Within r²SCAN, SnCdAg₂SeS₃ (space group Cm) is found to have a formation energy per atom of -0.44 eV per atom.
The (110) surface of NaAg5In (space group I-4m2) (sites: 2) was studied in RPA, on RPBE's structures (remark: relaxed again to a volume 9% larger than its try's), where its ΔE_ads of CO at the RPA level equals -0.16 eV.
ZnBe2S3 (space group Cc) was studied in r²SCAN, where its shear modulus of elasticity equals 55 GPa and its elastic modulus (E) equals 138 GPa.
In₄HgP₄S(112̄0) (space group R3m) was studied in the study of adsorption in HSE06+D4 (starting from r²SCAN's structures), where its O adsorption energy (HSE06+D4) equals 0.93 eV, its S adsorption energy (HSE06+D4) equals -0.07 eV and its oxygen adsorption energy minus sulfur adsorption energy using HSE06 with the D4 dispersion correction equals 1.009 eV.